Calculated properties

[Cu(C2H6O2)(H2O)2]+ in water, T-shaped, singlet, ligand bound by 1 alcohol OH, protonated at alcohol O and coordinated alcohol O; ligand, in any protonation state: ethylene glycol by B3LYP-D4/C-PCM with 12 explicit outer waters -> ⟨r(Cu–OH_alcohol)⟩ 2.328 Å, mean copper–oxygen distance for inner-sphere water ligands 1.954 Å, number of H-bonds donated by the solute to the outer waters 5, number of hydrogen bonds accepted from outer-sphere water molecules 2